Within PW91, a sheet of V2SSe3 (remark: doubtful) is found to have a work function of 5.5 eV.

Within PBE, Fe2CoPdNi4 (C2/m) (+0.75% uniaxial strain along [010]) is found to have a net moment of 1.3 μB/atom.

AgCuPdSn (F-43m) was studied in WC, where its energy of formation equals -0.2 eV/atom.

Within PBEsol, NaLiO (P4/nmm) ((001) plane strained biaxially by -2.4%) (remark: without LO-TO splitting) is found to have a top optical phonon of 606 cm-1.